Calculated properties

r2SCAN+D3(BJ) predicts that the orthorhombic SnTi3(010) surface (15.6 Å slab) has a surface formation energy of 2.06 J/m^2.
HSE06 predicts that the GeO4Ti(100) surface [C2/m] (9.3 Å slab) has a surface formation energy of 1.23 J/m^2.